First-principles data

With DFT (PBE), we obtain for Hf2Zr2Cr3Fe5 [P6_3/mmc, No. 194] a largest spin moment on one atom of 1.870 μB.
Calculations on HCrO2 [Pm, No. 6] (+1.2% axial strain in the [001] direction) with DFT (PBEsol) yield a largest spin moment on one atom of 2.698 μB, an energy relative to the unstrained cell of 0.419 meV/atom and a uniaxial stress, positive in tension of 1.416 GPa.